First-principles data

HSE06 at r2SCAN's lattice predicts that a beryllium–carbon defect pair (Be_Al–C_N) in aluminum nitride (defect charge 0, point group C3v) has an average Be–N bond length over 3 bonds to the defect Be of 1.716 Å and an average C–Al bond length over 3 bonds to the defect C of 1.938 Å.